Computed values

Cu-substituted ZnSe (F-43m, Zn-site dopant fraction 6.25%, dopant concentration 1.4×10²¹ cm⁻³), periodic array of neutral dopants, at the undoped r2SCAN lattice, no spin-orbit coupling; LAK on r2SCAN geometries (remark: not checked against measurements; its carriers are neither clearly free nor bound; the valence band edge is ill-defined); mean energy of the majority-spin Cu d level in the valence band above the valence band edge -0.30 eV; bottom of the majority-spin Cu d level in the valence band (above the valence band edge) -0.57 eV; top of the majority-spin Cu-d-derived valence-band states above the valence band maximum 0.07 eV; fractional occupation of the majority-channel Cu d level in the valence band 100 %; share on Cu of the majority-spin Cu d level in the valence band 37 %